DFT results

monoclinic Sc₂NO (C2/c)
functional: HISS
density of states N(E) averaged over approximately EF ± 0.4 eV: 0.210 states/eV per atom

orthorhombic NbTa₂AsP₂ (Amm2), (010) surface, 10.0 Å thick layer
functional: PBEsol
work function Φ: 4.21 eV

tetragonal Pt₆CoMn (P4/mmm)
functional: PBEsol+DMFT
remark: not the ground state
maximum long-time d-shell magnetic moment in the paramagnetic phase: 4.003 μ_B
largest instantaneous d-shell moment m_inst: 4.107 μ_B

Hg2ZnSTe2 (P3m1), (11-20) surface, 6.5 Å film
functional: HSE06
calculated E_gap: 1.76 eV

triclinic PtTeSe₄ (P1̄), two-dimensional structure, 3-layer
functional: LDA
VBM depth below vacuum: 5.29 eV

orthorhombic ZnMg₂CdTe₄ (Pmm2)
functional: HSE06
mean atomic volume: 32.8 Å^3/atom

tetragonal AuPt₅V₄ (P4/mmm), (110) surface, 5.7 Å thick layer
functional: PET-OMAD-S (machine-learned potential)
surface energy per unit area: 2.57 J/m^2

FrCuO (Cmcm), (100) surface, 12.2 Å film
functional: MS0
remark: doubtful: it includes the strain energy of another functional's geometry
surface energy per unit area: 0.20 J/m^2

In5Ga3Te4Se4 (Cm)
functional: r²SCAN+D3(BJ)-ATM
CBM effective mass: 0.24 m0

orthorhombic GaPd₃Sr₂Ge₄ (C222), K replacing Sr, sublattice concentration 1/6
functional: PBEsol
substitution energy: 1.94 eV

tetragonal YLiF₄ (I4₁/a), neutral antisite Y on the Li sublattice, 24-atom simulation cell
functional: PBEsol0
calculated largest spacing between adjacent energy levels near the Fermi level: 7.052 eV
calculated energy gap between occupied and unoccupied states: 2.927 eV
lab value: undoped YLiF4 (I41/a): optical gap 10.5 eV (host band transition energy)

trigonal In₄N₂PAs (P3m1)
functional: MGGAC
density of states N(E) averaged over approximately EF ± 0.4 eV: 0.075 states/eV per atom

cubic LaO (I4̄3m)
functional: PBEsol
enthalpy of formation: -2.80 eV/atom

tetragonal Mo₂TaTi (P4/mmm), vanadium replacing Ta, sublattice concentration 1/8
functional: r²SCAN+SOC
density of states N(E) averaged over approximately EF ± 0.4 eV: 1.170 states/eV per atom

MgIr2O6 (P42/mnm), (001) surface, 4.6 Å film
functional: PBEsol
surface energy per unit area: 3.07 J/m^2

orthorhombic InMg₅ (Cmmm), neutral vacant Mg site (site 3 of 3), 36-atom simulation cell
functional: GAM
density of states N(E) averaged over approximately EF ± 0.4 eV: 0.456 states/eV per atom

monoclinic W₃Ta₃B₄ (Cm)
functional: PBEsol
density of states N(E) averaged over approximately EF ± 0.4 eV: 0.326 states/eV per atom

Mo8C3P (P422)
functional: PBEsol
remark: doubtful: the cell and its end members may not have kept one structure
alloy formation enthalpy from the I4/mcm parent compounds Mo₂P and Mo₂C: 51.93 meV per atom

trigonal PdZrAs (P31m), Nb replacing Zr, sublattice concentration 1/9
functional: rev-vdW-DF2
density of states N(E) averaged over approximately EF ± 0.4 eV: 0.601 states/eV per atom

ZrPtZnIn (F-43m)
functional: PBEsol
remark: without LO-TO splitting
highest phonon wavenumber at q = 0 (without LO–TO splitting): 173 1/cm

orthorhombic SnAl₂O₅ (Cmcm), neutral vacant Al site, 48-atom simulation cell
functional: HSE06
calculated largest spacing between adjacent energy levels near the Fermi level: 2.156 eV
calculated energy gap between occupied and unoccupied states: 2.156 eV
total magnetic moment per cell: 3 μ_B
maximum local spin moment: 0.777 μ_B

Ag4GaSn (C2/m), neutral B interstitial, 24-atom cell
functional: r2SCAN
max. displacement of host atoms: 0.272 Å

trigonal Al₃Cu₈Ru (P3m1)
functional: HSEsol
density of states N(E) averaged over approximately EF ± 0.4 eV: 0.299 states/eV per atom

triclinic Zr₂HfY₄O₁₂ (P1̄)
functional: r²SCAN+rVV10
remark: doubtful: it includes the strain energy of another functional's geometry
enthalpy of formation: -3.99 eV/atom

monoclinic SbPTe₃ (C2/m)
functional: PET-OMat-S (machine-learned potential)
remark: doubtful: it includes the strain energy of another functional's geometry
enthalpy of formation: 0.04 eV/atom

tetragonal ordered In₀.₂Al₀.₈P (I4̄m2), neutral vacant P site (site 2 of 3), 50-atom supercell, referenced to the pure elements
functional: HSE06
remark: doubtful: it includes the strain energy of another functional's geometry
E_form: 4.76 eV

Cs2MnSnTe4 (Fddd), (001) surface, 19.0 Å film
functional: HISS
calculated E_gap: 1.80 eV

tetragonal Pd₅YSi (P4/mmm), neutral antisite Si on the Pd sublattice (11-fold site), 28-atom supercell, referenced to the pure elements
functional: HSE06
remark: doubtful: it includes the strain energy of another functional's geometry
E_form: 2.24 eV

orthorhombic Pt₂YCa (Amm2), (110) surface, 10.0 Å thick layer
functional: r2SCAN
density of states N(E) averaged over approximately EF ± 0.2 eV: 0.460 states/eV per atom

monoclinic TaTi₃C (C2/m), F replacing C, sublattice concentration 1/6
functional: HSE06
remark: doubtful: it relaxed to a cell whose proportions differ from the given one's by over 8%
substitution energy: -1.40 eV

tetragonal Ta₈Ti (I4/mmm), (100) surface, 4.9 Å thick layer
functional: HSE06
remark: doubtful: it includes the strain energy of another functional's geometry
surface energy per unit area: 2.63 J/m^2

orthorhombic SnPb₃Se₄ (Cmmm), Bi replacing Pb (site 2 of 2), 8.33% Bi-doped
functional: optPBE-vdW
calculated energy gap between occupied and unoccupied states: 0.000 eV